reduced-density amorphous InGaZnO₄ (ρ = 4.75 g cm⁻³), In atom (bonded to 5 O; 2.74 Å from the defect) at interstitial H (charge -1; as a hydroxyl; nearest metals In at 2.7 Å, In at 2.8 Å, In at 2.8 Å, Ga at 2.8 Å and Ga at 2.9 Å) / HSE06 on r²SCAN geometries (remark: such values missed their lab check, which had only other elements; a learned potential made the glass; it may ionize in a larger cell; metals trap two of the electrons, and in HSE06 such forms are almost never as stable as charge +1; includes a lasting rearrangement of the glass) / nuclear quadrupole interaction constant C_Q(¹¹⁵In) -414 MHz